Simulation summary

HISS run on an O vacancy near the interface of monoclinic HfO2(001) on amorphous SiO2, 0.6 Å into the amorphous SiO2 from interface 1 (remark: one site in one model; a metastable level in HSE06; the same calculation in HSE06 missed its lab check) finished: transition level above valence band of monoclinic HfO2 (+2/+1) = 5.56 eV, transition level above valence band of monoclinic HfO2 (+1/0) = 4.01 eV